With r2SCAN+U, we obtain for Ni5(Se2O5)2(HSeO3)2Cl4 (space group C2/c) an effective mass of holes at 5° to the c-axis of 3.6 mₑ, a hole effective mass at 5° from the normal to the bc plane of 11 mₑ and a hole effective mass along [010] of 26 mₑ.